DFT results

formula & system & functional & distance from B to Si (the 4 nearest Si) [Å] & stretching force constant between B and Si (the 4 nearest Si) [eV/Å²] \\
\hline
Si & substitutional B atom (B_{Si}), in the q = -1 charge state & DFT (PBEsol) & 2.08 & 6.5 \\